Simulation summary

When an O atom (bonded to 1 In and 2 Ga; 2.65 Å from the defect) at an O vacancy holding two H (charge 0; as two H on metals; the missing O was bonded to 1 In, 1 Ga and 2 Zn; nearest metals Ga at 1.8 Å, Zn at 2.0 Å, In at 2.2 Å, Zn at 2.3 Å and In at 3.6 Å) in melt-quenched amorphous InGaZnO4 (quench rate 270 K/ps) is calculated with r²SCAN (remark: such values missed their lab check; a learned potential made the glass), the ¹⁷O C_Q is 6.35 MHz and the η_Q is 0.35.